First-principles data

When an In atom (bonded to 5 O; to 6 O without the defect; 3.39 Å from the defect) at an O vacancy (charge +2; the missing O was bonded to 1 Ga and 2 Zn; nearest metals Zn at 2.1 Å, Zn at 3.1 Å, Zn at 3.3 Å, Zn at 3.4 Å and In at 3.4 Å) in low-density a-InGaZnO4 model with ρ = 5.24 g·cm⁻³ is calculated with HSE06 on r2SCAN geometries (remark: such values missed their lab check, which had only other elements; a learned potential made the glass; includes a lasting rearrangement of the glass), the ¹¹⁵In nuclear quadrupole coupling constant (C_Q) is -269 MHz.